| Crystal | Space group | System | Theory | Remark | Substitutional energy [eV] |
|---|---|---|---|---|---|
| Sn3Si4C3 | P1 | Ge substituting for C (site 3 of 3), 1 in 9 | DFT (PBEsol) | - | -0.2 |
| AlRu4TaTi2 | P4/mmm | Pd_Ru, site fraction 1/16 | DFT (PBEsol) | - | 0.7 |
| TiWCo3Al3 | P-4m2 | Hf substituting for W, 1 in 4 | MS0 | doubtful: it includes the strain energy of another functional's geometry | -0.7 |
| NiAs-type AlAs | P63/mmc | Re substituting for Al, 1 in 36 | MACE-MPA-0 (machine-learned potential) | - | 1.4 |
| Mn5Si3-type Y5Si3 | - | La_Y (8-fold site), site fraction 1/20 | r2SCAN+SOC | - | 0.5 |
| SnGe8Si3 | P1 | Al substituting for Ge (site 6 of 8), 1 in 16 | DFT-LDA | doubtful: it includes the strain energy of another functional's geometry | 0.5 |
| Tl3BS3 | P2_1/m | Al_B, site fraction 1/4 | DFT-LDA | doubtful: it includes the strain energy of another functional's geometry | -0.7 |
| Rh3Ga5 | P-1 | Cd substituting for Ga (site 3 of 5), 1 in 20 | DFT (PBEsol) | - | 1.1 |
| rhombohedral LaAlO3 | R-3c | Ru substituting for Al, 1 in 8 | HSE06 hybrid DFT | doubtful: it includes the strain energy of another functional's geometry | 6.1 |
| Cd4Hg2SeTe5 | P3m1 | P substituting for Te (site 5 of 5), 1 in 15 | PET-OMat-S (machine-learned potential) | - | 1.0 |
| Al3Fe2Si | Fd-3m | Ga_Fe, site fraction 1/8 | MACE-MPA-0 (machine-learned potential) | - | 1.7 |
| 2H-TaSe2 | P63/mmc | Sn substituting for Se, 1 in 16 | DFT-LDA | doubtful: it includes the strain energy of another functional's geometry | 1.8 |